* CuGa4Al [I4/mcm, No. 140], aluminum-site tin (Sn_Al), 1 out of 4: r2SCAN ΔE_sub 0.93 eV
* tetragonal SrTiO3 [I4/mcm], Ag substituting for Ti, 1 in 8: optB86b-vdW (remark: doubtful: it includes the strain energy of another functional's geometry) ΔE_sub 11.03 eV